First-principles data

compound; space group; functional; bulk modulus [GPa]
MoS₅SeTa₂; Cm, No. 8; rVV10; 53